Simulation summary

[r²SCAN+rVV10] amorphous Al₂O₃ film surface with an areal OH density of 7.2/nm², bis(2,4-dimethylpentadienyl)ruthenium adsorbed, 2.22 nm² of surface per supercell (remark: one patch of a glass that a learned potential made; the slab has a lower form): dipole moment change per cell upon adsorption (positive end outward = positive) = 0.40 e Å, shift in the adsorption energy due to zero-point vibrations = 0.04 eV, entropy change upon adsorption within the harmonic approximation, T = 250 °C, p = 1 bar = -190 J/(mol K)
[transition-state theory on optB88-vdW//r²SCAN+rVV10] amorphous HfO₂ slab with a coverage of 6.7 OH nm⁻², holding the Ru(dmbd)(CO)₂ fragment left when Ru(dmbd)(CO)₃ loses CO, reaction Ru(dmbd)(CO)2* + H2 → RuH(CO)2(dmbd·H)*, 1.19 nm² slab cell, gas phase at 10 Pa (remark: not checked against measurements; one patch of a glass that a learned potential made; the precursor's own reaction is doubtful): log₁₀ of the net reaction rate per surface site (s⁻¹) at 150 °C, side reactions ignored = -15.2, log₁₀ of the net reaction rate per surface site (s⁻¹) at 250 °C, side reactions ignored = -11.8, log₁₀ of the net reaction rate per surface site (s⁻¹) at 350 °C, side reactions ignored = -9.5, log₁₀ of the net reaction rate per surface site (s⁻¹) at 450 °C, side reactions ignored = -8.4